Calculated properties

With DFT (r2SCAN), we obtain for the (10-10) face of hexagonal Nb3 S6 Ti1 [P6_322] (top layer a half layer of Nb2S4, then TiNb2S4) a tensile surface stress τ averaged over in-plane directions of 1.3 N/m.